InAl3As4 (space group P-43m), Y on Al's site, an ordered alloy / HSE06 / distance from the Y atom to its nearest neighbour, As (charge 0): 2.74 Å / displacement of the Y atom from the lattice site (charge 0): 0.03 Å